PtAsN in P213
functional: r2SCAN meta-GGA
remark: doubtful: it includes the strain energy of another functional's geometry
mixing energy relative to PtN2 and PtAs2 in the Pa-3 structure: 121.1 meV/atom